Task: estimate the DFT-r2SCAN result for Y$_{5}$SeS$_{5}$ (space group C2/m).
Answer: unscreened free-carrier plasma energy ħω_p 4.31 eV, lowest bare plasma energy over all polarisations 3.36 eV, lowest volume plasmon energy E$_{p}$ 2.08 eV, width of the transparent region above the plasmon frequency 1.52 eV, −Re(ε)/Im(ε) at a wavelength of 633 nm 1.0 and solar absorptance of an opaque sample 48 %

Task: estimate the DFT-r2SCAN result for the Nb-Fe-Ni-Rh compound NbFeNiRh (space group Pmmm).
Answer: unscreened free-carrier plasma energy ħω_p 4.11 eV, lowest bare plasma energy over all polarisations 4.06 eV, lowest volume plasmon energy E$_{p}$ 9.44 eV, solar absorptance of an opaque sample 38 %, light transmittance τ$_{v}$ of a 10 nm layer 9 % and hyperbolic bandwidth 0.00 eV

Task: estimate the DFT-r2SCAN result for the hafnium ruthenium rhodium germanide HfRuRhGe (space group I$\bar{4}$m2).
Answer: unscreened free-carrier plasma energy ħω_p 4.74 eV, lowest bare plasma energy over all polarisations 1.87 eV, lowest volume plasmon energy E$_{p}$ 18.89 eV, solar absorptance of an opaque sample 47 %, light transmittance τ$_{v}$ of a 10 nm layer 21 % and hyperbolic bandwidth 1.08 eV

Q: What does DFT-r2SCAN give for the nickel palladium aluminum arsenide NiPd$_{4}$AlAs (space group P4/mmm)?
A: The unscreened free-carrier plasma energy ħω_p is 3.12 eV, the lowest bare plasma energy over all polarisations is 2.94 eV, the lowest volume plasmon energy E$_{p}$ is 15.95 eV, the −Re(ε)/Im(ε) at a wavelength of 633 nm is 0.52, the solar absorptance of an opaque sample is 35 % and the light transmittance τ$_{v}$ of a 10 nm layer is 23 %.

Q: What does DFT-r2SCAN give for Ca2Ir2Al (space group Immm)?
A: The unscreened free-carrier plasma energy ħω_p is 4.10 eV, the lowest bare plasma energy over all polarisations is 2.80 eV, the lowest volume plasmon energy E$_{p}$ is 6.43 eV, the −Re(ε)/Im(ε) at a wavelength of 633 nm is 0.01, the solar absorptance of an opaque sample is 50 % and the light transmittance τ$_{v}$ of a 10 nm layer is 34 %.

Task: estimate the r2SCAN+rVV10 result for the Pd-Pt-Bi compound PdPt$_{2}$Bi$_{4}$ (space group C2/m).
Answer: unscreened free-carrier plasma energy ħω_p 5.36 eV, lowest bare plasma energy over all polarisations 4.24 eV, lowest volume plasmon energy E$_{p}$ 15.41 eV, −Re(ε)/Im(ε) at a wavelength of 633 nm 0.64, solar absorptance of an opaque sample 30 % and light transmittance τ$_{v}$ of a 10 nm layer 24 %

Task: estimate the DFT-r2SCAN result for TaPt8Zn2 (space group C2/m).
Answer: unscreened free-carrier plasma energy ħω_p 3.11 eV, lowest bare plasma energy over all polarisations 2.84 eV, solar absorptance of an opaque sample 38 %, light transmittance τ$_{v}$ of a 10 nm layer 16 %, hyperbolic bandwidth 0.00 eV and mean imaginary dielectric constant ε₂ due to interband transitions at wavelengths of 800 to 2500 nm 51

Q: What does DFT-r2SCAN give for the Fe-Ir-Ga compound FeIr$_{6}$Ga (space group P4/mmm)?
A: The unscreened free-carrier plasma energy ħω_p is 5.08 eV, the lowest bare plasma energy over all polarisations is 4.71 eV, the −Re(ε)/Im(ε) at a wavelength of 633 nm is 0.33, the solar absorptance of an opaque sample is 28 %, the light transmittance τ$_{v}$ of a 10 nm layer is 10 % and the hyperbolic bandwidth is 0.00 eV.

Task: estimate the DFT-r2SCAN result for Y2Pt4Al3Si (space group P-4m2).
Answer: unscreened free-carrier plasma energy ħω_p 3.89 eV, lowest bare plasma energy over all polarisations 2.38 eV, lowest volume plasmon energy E$_{p}$ 17.38 eV, −Re(ε)/Im(ε) at a wavelength of 633 nm 0.58, solar absorptance of an opaque sample 39 % and light transmittance τ$_{v}$ of a 10 nm layer 36 %

Task: estimate the DFT-r2SCAN result for the lanthanum copper phosphide LaCuP$_{2}$ (space group Fmm2).
Answer: unscreened free-carrier plasma energy ħω_p 3.14 eV, lowest bare plasma energy over all polarisations 0.98 eV, lowest volume plasmon energy E$_{p}$ 15.49 eV, solar absorptance of an opaque sample 57 %, light transmittance τ$_{v}$ of a 10 nm layer 33 % and hyperbolic bandwidth 0.62 eV

Q: What does DFT-r2SCAN give for LiRu2Ga3 (space group Cmmm)?
A: The unscreened free-carrier plasma energy ħω_p is 4.51 eV, the lowest bare plasma energy over all polarisations is 3.72 eV, the lowest volume plasmon energy E$_{p}$ is 19.11 eV, the solar absorptance of an opaque sample is 50 %, the light transmittance τ$_{v}$ of a 10 nm layer is 28 % and the hyperbolic bandwidth is 0.00 eV.

Q: What does DFT-r2SCAN give for the strontium rhodium germanide Sr$_{2}$Rh$_{2}$Ge (space group Fdd2)?
A: The unscreened free-carrier plasma energy ħω_p is 2.55 eV, the lowest bare plasma energy over all polarisations is 1.75 eV, the lowest volume plasmon energy E$_{p}$ is 10.99 eV, the solar absorptance of an opaque sample is 50 %, the light transmittance τ$_{v}$ of a 10 nm layer is 34 % and the hyperbolic bandwidth is 0.00 eV.